Simulation summary

With DD-r²SCAN, we obtain for Au incorporated on the Hf sublattice in monoclinic HfO2 (total spin moment of 1 μB in the 0 charge state and 0 μB in the -1 charge state) (remark: one charge is never the lowest (negative U); the host also self-traps holes; from an extrapolated curve; such barriers missed their lab check, and real ones can be far lower) a classical hole capture barrier at charge -1 from the configuration coordinate diagram of 0.03 eV.